DFT results

According to a fit to the RPA's screening (on r2SCAN's bands), orthorhombic aluminium orthophosphate (AlPO4) (space group P222_1, No. 17) has an inverse range of the dielectric screening of 1.33 Å⁻¹.

According to a fit to the RPA's screening (on r2SCAN's bands), monoclinic Pb3CdZn2O6(OH)6 (space group P2_1/c, No. 14) has an inverse range of the dielectric screening of 1.37 Å⁻¹.

According to a fit to the RPA's screening (on r2SCAN's bands), orthorhombic BaTm2O4 (space group Pnma, No. 62) has an inverse range of the dielectric screening of 1.40 Å⁻¹.

At the a fit to the RPA's screening (on r2SCAN's bands) level, orthorhombic phosphoric anhydride (P2O5) (space group C222_1, No. 20) shows an inverse range of the dielectric screening of 1.37 Å⁻¹.

At the a fit to the RPA's screening (on r2SCAN's bands) level, hexagonal strontium yttrate (SrY2O4) (space group P-6, No. 174) shows an inverse range of the dielectric screening of 1.41 Å⁻¹.

According to a fit to the RPA's screening (on r2SCAN's bands), monoclinic ScAl3B4O12 (space group C2, No. 5) has an inverse range of the dielectric screening of 1.54 Å⁻¹.

According to a fit to the RPA's screening (on r2SCAN's bands), triclinic strontium dioxide (SrO2) (space group P1, No. 1) has an inverse range of the dielectric screening of 1.37 Å⁻¹.

At the a fit to the RPA's screening (on r2SCAN's bands) level, orthorhombic niobium dioxide fluoride (NbO2F) (space group Imma, No. 74) shows an inverse range of the dielectric screening of 1.23 Å⁻¹.

According to a fit to the RPA's screening (on r2SCAN's bands), monoclinic AgSnF5·H2O (space group Pc, No. 7) has an inverse range of the dielectric screening of 1.40 Å⁻¹.

At the a fit to the RPA's screening (on r2SCAN's bands) level, tetragonal magnesium monosulfide (MgS) (space group P4_2/mnm, No. 136) shows an inverse range of the dielectric screening of 1.17 Å⁻¹.